Computed values

With DD-r2SCANH, we obtain for Sr4SeSBr4 (space group C2/m) a calculated band gap of 5.80 eV. Calculations on IrWO4 (space group I41md) with DFT-r2SCAN (remark: doubtful) yield a density of states within about 0.4 eV of the Fermi level of 0.126 states/eV per atom and a largest spin moment on one atom of 0.585 μB. With DFT-r2SCAN, we obtain for Ag4Ge2S2Te3Se (space group P1) (remark: doubtful: the gap is so narrow that the bands may be inverted) a hole mass (harmonic mean over directions) of 0.814 m_e. With DFT-PBEsol, we obtain for Zr3TaC2N2 (space group R-3m) (+1.5% equibiaxial strain in (0001)) a lowest optical phonon at the zone centre (negative if imaginary) of 113.4 cm⁻¹. Calculations on Sr2SI2 (space group R-3m) with r2SCAN+D3(BJ) yield a volume of 36.9 Å³/atom. Calculations on MnVSe4 (space group P2/m) with PBEsol+SOC yield a calculated band gap of 0.00 eV. Calculations on Sc2InN3 (space group C2/c) with DFT (LDA) yield a calculated smallest direct gap of 1.413 eV. With DFT-HSE06, we obtain for Zr5Cr (space group Cmmm) an energy of formation of 0.12 eV/atom.